DFT results

## FeMn3Ge2 (space group Amm2, No. 38), (100) surface plane, slab: large
learned potential, on a structure that it relaxed and DFT didn't results
machine-learning force field (MLFF) adsorption energy ΔE_ads of C at a geometry relaxed only with the MLFF: 2.30 eV
machine-learning force field (MLFF) adsorption energy ΔE_ads of O at a geometry relaxed only with the MLFF: -0.69 eV
carbon adsorption energy minus oxygen adsorption energy from a machine-learning force field (MLFF), on an MLFF-optimised structure not optimised by DFT: 2.98 eV